{"formula": "RbNa2SbO4(100) slab", "sg": "I-42m, no. 121", "case": "film 8.9 angstroms in thickness", "xc": "DFT (PBEsol)", "computed bandgap energy [eV]": 2.50}
{"formula": "HfNbCSn(10-10) slab", "sg": "P63mc, no. 186", "case": "film 8.4 angstroms in thickness", "xc": "mBEEF", "computed bandgap energy [eV]": 0.00}
{"formula": "ZrTa2Al4", "sg": "I4/mmm, no. 139", "case": "neutral vacant Ta site (Va_Ta), pure-element reservoirs, 28-atom supercell", "xc": "DFT-LDA", "remark": "doubtful: it includes the strain energy of another functional's geometry", "formation energy [eV]": 2.76}
{"formula": "LaRuFeP2", "sg": "I-4m2, no. 119", "xc": "HISS", "N(E) within ~0.2 eV of EF [states/eV per atom]": 0.408}
{"formula": "TiCo2Se3", "sg": "P21/m", "case": "neutral Se vacancy (next to 2 Co and 2 Ti), 24-atom cell", "xc": "HSE06 hybrid DFT", "net spin magnetisation per cell [μ_B]": 15.95, "maximum atom-resolved spin moment [μ_B]": 2.104}
{"formula": "BiO2(001) slab", "sg": "C2/c, no. 15", "case": "film 6.6 angstroms in thickness", "xc": "r2SCAN meta-GGA", "average nearest-neighbor distance ⟨dNN⟩ [Å]": 2.101, "film thickness measured between the outermost atomic centers [Å]": 5.359, "shortest interatomic distance [Å]": 2.020}
{"formula": "BaAg2SiSe2Te2", "sg": "C2", "case": "(100) surface, 3.7 Å film", "xc": "HISS", "electron affinity [eV]": 3.30}
{"formula": "Ge2As2Te5", "sg": "P-3m1", "xc": "HSE06 hybrid DFT", "computed maximum bandgap in the neighbourhood of the Fermi energy [eV]": 0.512, "computed HOMO-LUMO gap [eV]": 0.512}
{"formula": "In3Al2P4Sb(11-20) slab", "sg": "R3m, no. 160", "case": "film 4.1 angstroms in thickness", "xc": "r2SCAN meta-GGA", "E_surf [J/m²]": 0.57}
{"formula": "Fe2BiSb3F16", "sg": "Cm, no. 8", "xc": "DFT (PBEsol)", "mean atomic volume [Å^3/atom]": 14.6}
{"formula": "La2NiZn3", "sg": "Pmm2, no. 25", "case": "Ga substitutional on Zn (Ga_Zn) (next to 1 Ni and 2 Zn), sublattice concentration 1/12", "xc": "r2SCAN+SOC", "N(E) within ~0.4 eV of EF [states/eV per atom]": 0.804}
{"formula": "ZrP", "sg": "R3m", "case": "neutral P vacancy (site 2 of 2), 28-atom cell", "xc": "r2SCAN meta-GGA", "average outward movement of the atoms coordinating the defect site [Å]": 0.007, "maximum displacement of a host atom from its unrelaxed position [Å]": 0.060}
{"formula": "Zr2Ta2WC5", "sg": "C2/m, no. 12", "case": "neutral interstitial H atom (H_i), pure-element reservoirs, 30-atom supercell", "xc": "r2SCAN meta-GGA", "formation energy [eV]": 1.86}
{"formula": "Mg8Au2Cu4AlGa", "sg": "P2/m, no. 10", "xc": "DFT-LDA", "remark": "doubtful: it includes the strain energy of another functional's geometry", "formation energy [eV atom⁻¹]": -0.19}
{"formula": "ScTiO", "sg": "P4/nmm", "xc": "DFT-LDA", "N(E) within ~0.2 eV of EF [states/eV per atom]": 0.777}
{"formula": "NbNiAl2", "sg": "I-4m2, no. 119", "xc": "SCAN", "formation energy [eV atom⁻¹]": -0.31}